Simulation summary

Ga-Zn-O in the amorphous phase (Ga:Zn at. ratio 1:2), O atom (bonded to 1 Ga and 3 Zn; 2.62 Å from the defect) at an O vacancy holding one H (charge +1; as H on metal; the missing O was bonded to 1 Ga and 3 Zn; nearest metals Zn at 1.7 Å, Zn at 2.3 Å, Zn at 2.5 Å, Zn at 2.6 Å and Ga at 3.3 Å) | LAK on r2SCAN geometries (remark: such values missed their lab check; a learned potential made the glass; includes a lasting rearrangement of the glass) | oxygen-17 quadrupolar coupling C_Q -4.98 MHz
In-Ga-Zn oxide (amorphous, 10:1:1 metal atomic ratio), O atom (bonded to 4 In at 2.14 to 2.32 Å), no defects, quench #6 | LAK on r2SCAN geometries (remark: such values missed their lab check; a learned potential made the glass) | oxygen-17 quadrupolar coupling C_Q -2.53 MHz
amorphous Ga-Zn oxide (Ga:Zn = 1:5), O atom (bonded to 4 Zn at 1.89 to 2.34 Å), defect-free, quenched sample 3 | LAK on r2SCAN geometries (remark: such values missed their lab check; a learned potential made the glass) | oxygen-17 quadrupolar coupling C_Q 2.08 MHz
amorphous In-Zn oxide (In:Zn = 1:5), O atom (neighbours Zn at 1.89 Å (which has 4 O), Zn at 1.95 Å (4 O), Zn at 1.98 Å (4 O), Zn at 2.05 Å (4 O); 3.9 Å from the defect) at an O vacancy (charge +2; the missing O was bonded to 2 In and 2 Zn; nearest metals In at 2.2 Å, Zn at 2.2 Å, In at 2.4 Å, Zn at 2.5 Å and Zn at 3.2 Å) | LAK on r2SCAN geometries (remark: such values missed their lab check; a learned potential made the glass; the structure isn't a minimum in HSE06) | oxygen-17 quadrupolar coupling C_Q -1.60 MHz | electric field gradient asymmetry parameter 0.80
In-Zn-O in the amorphous phase (In:Zn at. ratio 1:2), O atom (bonded to 1 In and 2 Zn at 1.90 to 2.07 Å), no defects, quench #6 | r2SCAN with semicore states (remark: such values missed their lab check; a learned potential made the glass) | oxygen-17 quadrupolar coupling C_Q 5.33 MHz
Ga-Zn-O in the amorphous phase (Ga:Zn at. ratio 2:1), O atom (neighbours Ga at 1.81 Å (which has 4 O), Ga at 1.87 Å (4 O), Zn at 2.05 Å (5 O); 3.09 Å from the defect) at an O vacancy holding one H (charge +1; as H on metal; the missing O was bonded to 3 Ga; nearest metals Ga at 1.7 Å, Ga at 2.1 Å, Ga at 3.0 Å, Ga at 3.0 Å and Zn at 3.1 Å) | LAK on r2SCAN geometries (remark: such values missed their lab check; a learned potential made the glass) | oxygen-17 quadrupolar coupling C_Q 4.85 MHz | electric field gradient asymmetry parameter 0.58
Ga-Zn-O in the amorphous phase (Ga:Zn at. ratio 1:1), O atom (bonded to 2 Ga and 1 Zn; to 2 Ga and 2 Zn without the defect; 1.77 Å from the defect) at interstitial H (charge +1; as a hydroxyl; nearest metals Ga at 2.3 Å, Ga at 2.3 Å, Zn at 2.4 Å, Ga at 2.7 Å and Zn at 3.0 Å) | r²SCAN (remark: such values missed their lab check; a learned potential made the glass; includes a lasting rearrangement of the glass) | oxygen-17 quadrupolar coupling C_Q 4.53 MHz | electric field gradient asymmetry parameter 0.70
Ga-Zn-O in the amorphous phase (Ga:Zn at. ratio 5:1), O atom (bonded to 3 Ga; 3.07 Å from the defect) at an O vacancy (charge 0; the missing O was bonded to 2 Ga and 1 Zn; nearest metals Ga at 1.6 Å, Ga at 1.7 Å, Zn at 2.6 Å, Ga at 3.0 Å and Ga at 3.3 Å) | r²SCAN (remark: such values missed their lab check; a learned potential made the glass) | oxygen-17 quadrupolar coupling C_Q 4.61 MHz | electric field gradient asymmetry parameter 0.52
In-Ga-Zn oxide (amorphous, 4:1:1 metal atomic ratio), O atom (bonded to 3 In at 2.07 to 2.14 Å), no defects, quench #7 | LAK on r2SCAN geometries (remark: such values missed their lab check; a learned potential made the glass) | oxygen-17 quadrupolar coupling C_Q 3.70 MHz
amorphous In-Ga oxide (In:Ga = 1:1), O atom (bonded to 2 In and 2 Ga at 1.84 to 2.57 Å), defect-free, quenched sample 8 | LAK on r2SCAN geometries (remark: such values missed their lab check; a learned potential made the glass) | oxygen-17 quadrupolar coupling C_Q 3.49 MHz
In-Ga-Zn oxide (amorphous, 1:4:1 metal atomic ratio), O atom (bonded to 3 Ga and 1 Zn; 2.96 Å from the defect) at interstitial H (charge -1; as H on metal; nearest metals Ga at 1.7 Å, Zn at 1.8 Å, Ga at 2.8 Å, Ga at 3.0 Å and Ga at 3.1 Å) | r²SCAN (remark: such values missed their lab check; a learned potential made the glass; usually not the lowest form at this charge) | oxygen-17 quadrupolar coupling C_Q 3.78 MHz | electric field gradient asymmetry parameter 0.53
In-Ga-O in the amorphous phase (In:Ga at. ratio 2:1), O atom (bonded to 2 In and 1 Ga; to 3 In and 1 Ga without the defect; 2.75 Å from the defect) at an O vacancy (charge +2; the missing O was bonded to 2 In and 1 Ga; nearest metals Ga at 2.0 Å, In at 2.0 Å, In at 2.5 Å, In at 3.4 Å and In at 3.4 Å) | HSE06 on r2SCAN geometries (remark: such values missed their lab check; a learned potential made the glass) | oxygen-17 quadrupolar coupling C_Q 5.74 MHz